{"compound": "NaNiFeF6", "space_group": "R3", "method": "GGA-PBE", "highest magnetic moment on any atom [Bohr magnetons]": 3.81, "volume magnetization μ0M [T]": 0.30}
{"compound": "Li4SnS4", "space_group": "I-42m", "experiment": "Li4SnS4 (orthorhombic, Pnma): band gap 3.54 eV", "method": "HSE", "calculated direct gap Eg^dir [eV]": 3.92}
{"compound": "rock-salt SrTe", "space_group": "Fm-3m", "method": "GGA-PBE", "magnetic moment [μB per atom]": 0.00}
{"compound": "FeMoCl6", "space_group": "P2", "method": "r2SCAN+U+rVV10", "magnetic moment [μB per atom]": 0.25}
{"compound": "Sr(OH)Cl·H2O", "space_group": "Cm", "method": "r2SCAN+rVV10", "crystallographic density Dx [g/cm^3]": 2.62, "decomposition energy ΔEd (compound minus competing phases) [meV per atom]": 29, "E_coh [eV per atom]": 4.09}
{"compound": "La2GeBr2", "space_group": "R-3m", "method": "vdW-DF-cx", "calculated ΔE (lowest direct gap − fundamental gap, free-standing 1L) [eV]": 0.02, "ionisation energy of a free-standing layer [eV]": 4.81, "vacuum-level shift from one side of a freestanding layer to the other [eV]": 0.00, "calculated Eg(monolayer) − Eg(bulk) [eV]": 0.03, "net sheet magnetisation of a free-standing layer [μB per nm²]": 0}
{"compound": "Li4Cu7S7", "space_group": "P3m1", "method": "r²SCAN", "crystallographic density Dx [g/cm^3]": 4.16, "decomposition energy ΔEd (compound minus competing phases) [meV per atom]": 37, "E_coh [eV per atom]": 3.66, "total density of states (TDOS) at EF [per eV per atom]": 0.43}
{"compound": "AgAuCd2", "space_group": "Fm-3m", "method": "the RPA on formation and cohesion (on PBEsol's orbitals)", "cohesive energy in the random-phase approximation [eV per atom]": 2.11, "formation energy in the random phase approximation [eV per atom]": -0.16}